Ca3SeTe2 (P-3m1) / rSCAN / theoretical band gap 1.91 eV
MoReS3Se (P3m1), at 4 GPa / rev-vdW-DF2 / change in volume -7.088 %
Ba$_3$ZrTi$_2$O$_9$ (#25), +3% biaxial strain in the (010) plane, other dimensions held / DFT-PBEsol / mean electron mass 0.77 m_e
LuSeO$_3$F (#2), -1.5% biaxial strain in the (001) plane, other dimensions held / DFT-r2SCAN / hole mass (harmonic mean over directions) 1.948 m_e / energy relative to the unstrained cell 4.386 meV/atom / mean in-plane stress, positive in tension -2.411 GPa
CoNi (#62) / EAM (force field) / volume 11.0 Å³/atom
TaNb2MoC4 (P-1), P-1 order / DFT-PBEsol / bulk modulus 328 GPa
InFeIr$_2$ (#123), P4/mmm order with 33% unlike pairs / r2SCAN-L / net moment 0.93 μB/atom
ordered IrGa$_{0.2}$Al$_{0.8}$ (#123) / HSE12s / theoretical band gap 0.00 eV
MgAgZn$_2$Te$_4$ (#40) / DFT-r2SCAN / density of states within about 0.4 eV of the Fermi level 0.393 states/eV per atom / shear modulus (Hill average) 12.51 GPa / Young's modulus (Hill average) 34.31 GPa / Poisson's ratio (Hill average) 0.372 / longitudinal speed of sound in a polycrystal 3.410 km/s / transverse speed of sound in a polycrystal 1.541 km/s
GdSCl (#129) / DFT (LDA) / net moment 2.33 μB/atom
InAl5P2As4 (P3m1), -1.5% biaxial strain in the (0001) plane, other dimensions held / HLE17 / hole mass (harmonic mean over directions) 0.340 m_e / median energy of the optical transitions 5.190 eV
A15 Nb$_3$Pt, -3% biaxial strain in the (110) plane / r2SCAN+SOC / density of states within about 0.2 eV of the Fermi level 1.131 states/eV per atom / energy relative to the unstrained cell 35.35 meV/atom / mean in-plane stress, positive in tension -11.41 GPa
VCr$_2$CoRh$_4$ (#139), at 1.5 GPa / SOGGA11 / net moment 0.15 μB/atom
Ca$_3$Y (#129) / DFT-r2SCAN / energy of formation 0.03 eV/atom
Ba4AgYO6 (Cmcm), at 20 GPa / DFT-PBEsol / mean electron mass 0.60 m_e
Hg2Cd5S7 (I-4m2), on the lattice of Hg2Zn5S7 / DFT-HSE06 / theoretical smallest direct gap 1.710 eV